Calculated properties

monoclinic TaLiS<sub>3</sub> (No. 12) was studied in HSE06, where its theoretical bandgap energy equals 1.8 eV.